Relaxed structures from a DFT study of Mg on Si's site at the Si core of the 90° Shockley partial in SiC (F-43m)

They can include metastable forms and reference structures, such as a clean host or a free molecule. Learned potentials proposed many of the starting structures, and made any amorphous part.

The defect in the dipole's cell (C288MgSi287, charge +2), relaxed in r2SCAN:
576
Lattice="15.0888 -15.1411 0.0158 16.9147 15.1411 -0.0209 0 0 12.3218" pbc="T T T"
C 12.058 -10.418 0.012
C 17.402 -10.397 0.01
Si 13.838 -9.78 0.01
Si 19.154 -9.742 0.008
C 8.443 -7.889 0.018
C 13.824 -7.884 0.008
C 19.141 -7.871 0.009
Si 15.608 -7.255 0.007
Si 10.238 -7.248 0.011
Si 20.909 -7.25 0.008
C 15.642 -5.364 0.004
C 20.928 -5.378 0.008
C 10.264 -5.326 0.006
Si 22.701 -4.781 0.022
Si 6.607 -4.711 0.011
Si 12.083 -4.724 0.006
Si 17.431 -4.735 0.003
C 22.753 -2.897 0.022
C 27.85 -2.914 0.006
C 6.545 -2.813 0.004
C 12.172 -2.82 0.006
Si 2.886 -2.206 0.004
Si 14.017 -2.207 0.003
C 2.636 -0.313 0.013
C 14.245 -0.313 0.005
C 16.26 2.211 -0.004
C 27.273 2.156 0.004
Si 29.048 2.827 -0.007
C 18.147 4.732 -0.002
C 23.548 4.677 0.028
C 12.847 4.756 0
Si 25.352 5.322 0.004
Si 14.623 5.376 -0.002
Si 19.948 5.351 0.003
C 9.343 7.25 -0.003
C 14.632 7.252 0.003
C 19.966 7.25 0.001
Si 11.106 7.861 0.019
Si 16.4 7.886 -0.003
Si 21.757 7.879 0.006
C 11.084 9.72 0.046
C 16.366 9.773 -0.006
C 21.736 9.784 -0.005
Si 12.831 10.359 0.004
Si 18.131 10.405 -0.01
C 18.042 12.297 -0.018
Si 23.544 2.752 0.063
Si 24.524 -2.321 0.169
C 25.059 -0.498 0.604
C 26.594 -0.493 1.314
Mg 8.502 0.422 1.442
C 13.062 -12.937 1.545
Si 14.82 -12.295 1.548
C 14.744 -10.407 1.549
C 20.047 -10.379 1.542
Si 16.508 -9.77 1.548
C 16.493 -7.885 1.546
C 21.78 -7.883 1.547
Si 12.928 -7.259 1.549
Si 18.263 -7.25 1.546
C 12.962 -5.354 1.548
C 18.292 -5.369 1.543
Si 20.067 -4.751 1.546
Si 9.35 -4.669 1.53
Si 14.769 -4.735 1.544
C 20.146 -2.868 1.537
C 14.868 -2.839 1.542
C 9.368 -2.712 1.498
Si 11.262 -2.183 1.521
Si 16.69 -2.208 1.535
C 22.168 -0.381 1.486
C 5.4 -0.287 1.545
C 11.499 -0.279 1.536
C 16.918 -0.321 1.519
Si 18.754 0.311 1.493
Si 30.181 0.311 1.508
Si 3.465 0.355 1.529
Si 13.432 0.359 1.537
C 3.284 2.231 1.532
C 13.606 2.228 1.535
C 18.95 2.198 1.524
C 8.439 2.446 1.513
Si 20.791 2.801 1.53
Si 5.009 2.901 1.5
Si 15.411 2.855 1.535
Si 10.159 2.955 1.545
C 15.483 4.736 1.539
C 20.842 4.705 1.541
C 26.245 4.661 1.539
C 10.231 4.805 1.537
Si 6.711 5.402 1.523
Si 11.987 5.394 1.546
Si 17.27 5.368 1.538
C 22.665 7.244 1.549
C 17.288 7.258 1.539
Si 13.75 7.879 1.546
Si 19.071 7.886 1.538
C 13.719 9.753 1.547
C 19.044 9.784 1.534
Si 15.467 10.397 1.534
Si 20.824 10.416 1.533
C 15.38 12.282 1.522
Si 17.118 12.928 1.52
C 16.906 14.821 1.514
Si 11.132 -9.811 1.553
C 11.13 -7.891 1.551
Si 23.548 -7.285 1.551
Si 7.543 -7.248 1.56
C 23.543 -5.441 1.558
C 7.546 -5.314 1.551
Si 25.293 -4.832 1.624
C 3.839 -2.819 1.552
Si 21.923 -2.27 1.551
Si 26.968 -2.327 1.553
Si 5.63 -2.193 1.556
Si 26.271 2.722 1.551
Si 22.652 5.32 1.566
C 11.993 7.252 1.555
C 25.265 -2.991 1.714
C 24.384 2.105 1.655
Si 23.919 0.231 1.866
C 29.288 -0.336 3.008
Si 21.336 0.268 3.014
Si 27.406 0.264 2.96
Si 7.621 2.952 3.042
C 15.731 -12.927 3.086
Si 17.473 -12.278 3.089
C 12.054 -10.426 3.089
C 17.403 -10.402 3.087
Si 13.835 -9.785 3.087
Si 19.155 -9.76 3.085
C 8.441 -7.895 3.098
C 13.824 -7.889 3.086
C 19.136 -7.891 3.085
Si 15.608 -7.258 3.085
Si 20.898 -7.268 3.085
Si 10.234 -7.244 3.088
C 15.643 -5.367 3.082
C 20.903 -5.413 3.085
C 10.25 -5.31 3.082
Si 22.67 -4.841 3.091
Si 6.647 -4.677 3.098
Si 12.072 -4.711 3.084
Si 17.43 -4.736 3.081
C 22.675 -3.016 3.087
C 27.854 -2.9 3.1
C 12.138 -2.799 3.079
C 17.529 -2.849 3.075
C 6.639 -2.713 3.101
Si 2.882 -2.208 3.084
Si 14.002 -2.202 3.076
Si 19.323 -2.223 3.073
Si 8.546 -2.148 3.12
C 2.664 -0.308 3.074
C 14.227 -0.311 3.072
C 19.537 -0.336 3.05
Si 0.834 0.326 3.064
Si 16.079 0.327 3.062
Si 10.762 0.397 3.122
Si 5.861 0.503 3.107
C 16.265 2.211 3.068
C 21.653 2.154 3.093
C 27.248 2.161 3.063
C 5.867 2.307 3.083
C 10.99 2.261 3.082
Si 18.079 2.84 3.067
Si 29.037 2.816 3.059
Si 12.775 2.871 3.084
C 12.841 4.743 3.085
C 18.151 4.732 3.074
C 23.544 4.675 3.128
C 7.577 4.805 3.088
Si 25.352 5.317 3.087
Si 9.343 5.412 3.075
Si 14.617 5.37 3.082
Si 19.953 5.352 3.08
C 14.63 7.248 3.084
C 9.339 7.259 3.083
C 19.973 7.258 3.079
Si 11.11 7.856 3.101
Si 16.398 7.885 3.079
Si 21.768 7.889 3.085
C 11.093 9.705 3.128
C 16.365 9.772 3.075
C 21.76 9.814 3.077
Si 12.83 10.363 3.092
Si 18.129 10.404 3.072
C 18.041 12.298 3.062
Si 14.471 12.917 3.053
Si 23.532 2.752 3.184
Si 24.357 -2.345 3.266
C 8.95 -0.32 3.293
C 23.842 -0.512 3.73
C 22.3 -0.501 4.401
C 26.738 -0.38 4.545
C 13.047 -12.94 4.619
Si 14.814 -12.3 4.624
C 14.739 -10.411 4.627
C 20.04 -10.369 4.634
Si 11.151 -9.79 4.63
Si 16.505 -9.772 4.627
C 11.141 -7.881 4.626
C 16.49 -7.888 4.625
C 21.777 -7.867 4.632
Si 7.542 -7.254 4.641
Si 12.934 -7.254 4.624
Si 18.259 -7.253 4.623
Si 23.547 -7.272 4.64
C 12.967 -5.352 4.618
C 18.286 -5.375 4.622
C 23.545 -5.422 4.645
C 7.547 -5.323 4.64
Si 20.06 -4.762 4.622
Si 9.363 -4.702 4.649
Si 14.771 -4.732 4.618
C 20.132 -2.89 4.617
C 3.824 -2.829 4.625
C 14.871 -2.839 4.61
Si 21.905 -2.326 4.609
Si 26.963 -2.27 4.63
Si 5.6 -2.191 4.626
Si 11.285 -2.169 4.649
Si 16.689 -2.206 4.611
C 5.302 -0.288 4.633
C 16.91 -0.318 4.601
Si 13.429 0.346 4.63
Si 18.729 0.316 4.592
Si 30.16 0.309 4.565
Si 3.444 0.353 4.625
C 3.275 2.233 4.618
C 13.628 2.225 4.615
C 18.938 2.203 4.61
C 8.45 2.339 4.641
Si 20.771 2.816 4.617
Si 26.342 2.801 4.636
Si 4.995 2.913 4.644
Si 15.419 2.852 4.612
Si 10.213 2.959 4.627
C 15.49 4.737 4.618
C 20.835 4.715 4.625
C 26.281 4.705 4.622
C 10.217 4.799 4.619
Si 22.645 5.33 4.648
Si 6.7 5.422 4.614
Si 11.99 5.392 4.629
Si 17.274 5.366 4.617
C 11.99 7.248 4.639
C 22.662 7.248 4.631
C 17.29 7.257 4.618
Si 13.752 7.877 4.626
Si 19.071 7.883 4.619
C 13.721 9.748 4.626
C 19.042 9.78 4.613
Si 15.468 10.399 4.614
Si 20.819 10.41 4.616
C 15.379 12.289 4.599
Si 17.119 12.93 4.599
C 16.907 14.824 4.576
Si 25.303 -4.819 4.683
C 25.28 -2.97 4.738
C 9.394 -2.781 4.674
C 11.582 -0.271 4.65
C 24.558 2.139 4.739
Si 8.498 0.53 4.76
Si 24.99 0.258 4.951
Si 21.508 0.26 6.043
Si 19.332 -2.219 6.148
C 14.283 -0.314 6.143
C 19.62 -0.337 6.094
C 29.372 -0.339 6.122
Si 0.826 0.325 6.149
Si 16.086 0.325 6.141
Si 27.572 0.263 6.078
C 21.685 2.156 6.134
C 18.043 12.301 6.143
Si 14.477 12.909 6.141
C 15.719 -12.927 6.165
Si 17.461 -12.279 6.174
C 12.058 -10.42 6.171
C 17.399 -10.397 6.167
Si 13.838 -9.781 6.169
Si 19.147 -9.737 6.167
C 8.444 -7.894 6.181
C 13.824 -7.885 6.166
C 19.138 -7.867 6.164
Si 10.244 -7.262 6.172
Si 15.608 -7.255 6.165
Si 20.904 -7.24 6.168
C 10.276 -5.352 6.166
C 15.642 -5.363 6.161
C 20.925 -5.372 6.168
Si 22.7 -4.778 6.183
Si 6.599 -4.721 6.178
Si 12.089 -4.728 6.162
Si 17.431 -4.733 6.16
C 22.752 -2.895 6.183
C 27.851 -2.913 6.166
C 6.524 -2.823 6.177
C 12.189 -2.828 6.154
C 17.531 -2.843 6.153
Si 2.886 -2.206 6.171
Si 8.318 -2.191 6.159
Si 14.029 -2.201 6.154
C 2.661 -0.31 6.168
C 7.756 -0.322 6.173
Si 6.034 0.378 6.217
Si 10.916 0.528 6.232
C 16.272 2.212 6.152
C 27.273 2.155 6.164
C 5.88 2.263 6.167
C 11.08 2.367 6.161
Si 18.077 2.844 6.15
Si 23.543 2.751 6.224
Si 29.048 2.826 6.152
Si 12.835 2.915 6.161
Si 7.582 2.975 6.162
C 18.15 4.733 6.158
C 23.548 4.676 6.189
C 7.577 4.813 6.154
C 12.87 4.775 6.165
Si 25.352 5.319 6.166
Si 9.344 5.413 6.16
Si 14.634 5.387 6.162
Si 19.949 5.351 6.163
C 19.966 7.249 6.162
C 9.34 7.257 6.163
C 14.639 7.261 6.165
Si 11.107 7.865 6.181
Si 16.404 7.891 6.159
Si 21.755 7.875 6.168
C 11.084 9.723 6.208
C 16.369 9.778 6.155
C 21.731 9.78 6.159
Si 12.831 10.361 6.165
Si 18.132 10.408 6.154
Si 24.524 -2.32 6.33
C 25.059 -0.498 6.765
Si 8.774 0.525 7.431
C 26.595 -0.492 7.474
C 9.415 -2.758 7.637
C 22.165 -0.38 7.646
C 13.061 -12.937 7.705
Si 14.819 -12.296 7.71
C 14.742 -10.407 7.709
C 20.029 -10.356 7.697
Si 11.134 -9.815 7.714
Si 16.506 -9.769 7.71
C 11.134 -7.9 7.712
C 16.491 -7.883 7.706
C 21.773 -7.865 7.705
Si 12.931 -7.263 7.709
Si 23.545 -7.278 7.715
Si 7.545 -7.248 7.722
Si 18.261 -7.247 7.706
C 12.967 -5.358 7.705
C 18.29 -5.366 7.703
C 23.542 -5.436 7.72
C 7.553 -5.311 7.712
Si 9.371 -4.691 7.683
Si 14.772 -4.734 7.703
Si 20.065 -4.746 7.706
C 20.144 -2.863 7.698
C 3.828 -2.821 7.718
C 14.875 -2.838 7.699
Si 21.922 -2.268 7.712
Si 26.969 -2.326 7.714
Si 5.603 -2.153 7.734
Si 11.329 -2.165 7.675
Si 16.694 -2.205 7.693
C 11.725 -0.292 7.7
C 16.928 -0.318 7.675
Si 3.471 0.346 7.728
Si 13.493 0.338 7.688
Si 18.757 0.312 7.653
Si 30.185 0.312 7.666
C 3.26 2.231 7.694
C 13.647 2.224 7.696
C 18.954 2.199 7.685
C 8.456 2.334 7.665
Si 26.271 2.721 7.712
Si 20.793 2.803 7.691
Si 4.971 2.921 7.691
Si 15.429 2.855 7.695
Si 10.211 2.969 7.695
C 15.495 4.739 7.7
C 20.844 4.707 7.702
C 26.246 4.659 7.7
C 10.221 4.808 7.704
Si 22.653 5.32 7.728
Si 6.689 5.427 7.685
Si 11.993 5.395 7.705
Si 17.276 5.37 7.699
C 22.667 7.245 7.71
C 11.991 7.252 7.717
C 17.291 7.26 7.7
Si 13.751 7.881 7.706
Si 19.072 7.887 7.7
C 13.718 9.755 7.708
C 19.044 9.784 7.696
Si 15.467 10.398 7.696
Si 20.822 10.42 7.698
C 15.38 12.283 7.682
Si 17.118 12.929 7.682
C 16.912 14.822 7.669
Si 25.293 -4.83 7.786
C 5.294 -0.262 7.768
C 24.383 2.105 7.816
C 25.265 -2.99 7.875
Si 23.918 0.232 8.027
C 9.151 -0.289 9.061
Si 27.407 0.264 9.121
Si 13.836 -9.785 9.25
Si 19.147 -9.751 9.249
C 13.824 -7.888 9.249
C 19.131 -7.882 9.247
Si 15.608 -7.257 9.247
Si 20.893 -7.259 9.247
Si 10.239 -7.249 9.248
C 15.643 -5.365 9.245
C 20.901 -5.406 9.246
C 10.262 -5.322 9.238
Si 12.082 -4.718 9.242
Si 17.43 -4.735 9.244
C 22.674 -3.014 9.248
C 12.165 -2.811 9.24
C 17.528 -2.846 9.239
Si 14.023 -2.2 9.239
Si 19.322 -2.221 9.237
Si 8.609 -2.121 9.203
C 14.286 -0.311 9.242
C 19.535 -0.333 9.215
C 29.29 -0.336 9.168
Si 0.829 0.324 9.232
Si 16.104 0.326 9.231
Si 21.336 0.269 9.177
Si 10.892 0.361 9.215
C 11.023 2.244 9.219
C 16.278 2.212 9.235
C 27.249 2.161 9.224
C 5.82 2.363 9.227
Si 18.085 2.842 9.231
Si 29.037 2.815 9.221
Si 12.795 2.869 9.228
Si 7.567 2.979 9.202
C 12.847 4.742 9.241
C 18.156 4.735 9.237
C 7.576 4.823 9.212
Si 25.353 5.317 9.248
Si 9.339 5.418 9.238
Si 14.621 5.37 9.239
Si 19.956 5.355 9.242
C 14.63 7.248 9.244
C 9.339 7.264 9.245
C 19.978 7.262 9.24
Si 16.399 7.884 9.24
Si 21.773 7.897 9.246
C 16.364 9.771 9.236
C 21.767 9.825 9.236
Si 18.127 10.404 9.234
C 18.033 12.294 9.225
Si 14.471 12.917 9.215
C 15.721 -12.927 9.25
Si 17.464 -12.281 9.255
C 12.055 -10.427 9.252
C 17.397 -10.4 9.25
C 8.444 -7.894 9.259
Si 22.669 -4.837 9.253
Si 6.657 -4.651 9.255
C 27.854 -2.9 9.261
C 6.659 -2.67 9.251
Si 2.872 -2.203 9.25
C 2.632 -0.309 9.25
Si 6.027 0.514 9.335
C 21.653 2.156 9.255
Si 23.533 2.753 9.345
C 23.545 4.676 9.289
Si 11.109 7.858 9.262
C 11.093 9.706 9.29
Si 12.83 10.363 9.254
Si 24.357 -2.344 9.427
C 23.842 -0.511 9.891
Si 8.141 0.527 10.357
C 22.3 -0.5 10.563
C 26.738 -0.38 10.706
Si 30.157 0.309 10.73
C 8.429 2.337 10.71
Si 10.169 2.921 10.733
C 16.897 14.822 10.742
C 13.045 -12.94 10.784
Si 14.812 -12.3 10.788
C 14.739 -10.41 10.791
C 20.034 -10.357 10.796
Si 11.151 -9.788 10.793
Si 16.505 -9.772 10.79
C 11.14 -7.877 10.791
C 16.49 -7.887 10.789
C 21.777 -7.865 10.785
Si 12.934 -7.253 10.788
Si 18.26 -7.253 10.788
Si 23.547 -7.271 10.801
Si 7.545 -7.245 10.798
C 12.967 -5.351 10.785
C 18.286 -5.375 10.786
C 23.545 -5.421 10.805
C 7.554 -5.31 10.794
Si 20.06 -4.763 10.786
Si 25.303 -4.819 10.844
Si 9.371 -4.687 10.787
Si 14.772 -4.732 10.785
C 20.132 -2.89 10.781
C 3.825 -2.83 10.781
C 9.425 -2.764 10.782
C 14.871 -2.837 10.783
Si 21.905 -2.326 10.771
Si 26.963 -2.27 10.791
Si 5.598 -2.151 10.786
Si 11.299 -2.19 10.793
Si 16.691 -2.206 10.78
C 5.21 -0.279 10.819
C 11.611 -0.295 10.788
C 16.914 -0.318 10.779
Si 3.445 0.342 10.795
Si 13.474 0.348 10.776
Si 18.732 0.316 10.762
C 3.266 2.231 10.782
C 13.625 2.224 10.777
C 18.939 2.204 10.776
Si 20.772 2.817 10.78
Si 26.342 2.802 10.797
Si 4.985 2.921 10.779
Si 15.423 2.854 10.773
C 15.489 4.736 10.779
C 20.836 4.717 10.787
C 26.281 4.706 10.783
C 10.213 4.775 10.768
Si 22.647 5.333 10.809
Si 6.698 5.422 10.765
Si 11.98 5.381 10.78
Si 17.275 5.367 10.777
C 11.987 7.24 10.798
C 17.29 7.256 10.779
C 22.665 7.253 10.791
Si 13.748 7.872 10.785
Si 19.072 7.884 10.779
C 13.719 9.744 10.787
C 19.043 9.78 10.773
Si 15.465 10.397 10.775
Si 20.821 10.417 10.773
C 15.376 12.286 10.762
Si 17.115 12.929 10.76
C 25.28 -2.97 10.899
C 24.559 2.14 10.901
Si 24.99 0.258 11.112
C 7.951 -0.344 11.957
Si 8.342 -2.147 12.234
Si 21.509 0.26 12.206
Si 27.571 0.262 12.241
C 15.722 -12.927 12.331
Si 17.466 -12.279 12.328
C 17.531 -2.845 12.319
Si 19.333 -2.22 12.312
C 19.623 -0.338 12.26
C 29.368 -0.34 12.286
Si 0.816 0.323 12.317
Si 16.077 0.326 12.315
Si 6.131 0.378 12.272
Si 11.014 0.507 12.287
C 21.686 2.156 12.296
C 5.896 2.258 12.297
C 11.005 2.309 12.304
Si 18.074 2.843 12.314
Si 12.804 2.899 12.311
Si 7.61 2.953 12.296
C 7.578 4.81 12.288
Si 9.344 5.4 12.312
Si 14.475 12.908 12.302
